Simulation summary

δ-MoN (P63mc), +2.25% shear strain between [0001] and [1-100]
functional: r2SCAN
calculated band-gap energy: 0.0 eV
measured: unstrained MoN (hexagonal, ordered, P63mc): band gap 0 eV (a metal, no gap)